optB88-vdW run on HfZrTiSSe₅ in P1 finished: energy of mixing from Hf2ZrSSe5 and ZrTi2SSe5 in the Cm structure = 6.048 meV/atom